Simulation summary

When MgTaOs₂ (P4/mmm) is calculated with HISS+SOC, the volume per atom is 15 Å³ per atom. When cubic double perovskite ScPb₂TaO₆ is calculated with DFT-PBEsol, the volume per atom is 13 Å³ per atom.